Computed values

MACE-MPA-0 (machine-learned potential) run on FePd₈Cu₂ (C2/m, No. 12), +1% biaxial strain in the (001) plane finished: strain energy per atom = 2.094 meV/atom, mean in-plane stress σ∥ (positive = tensile) = 2.256 GPa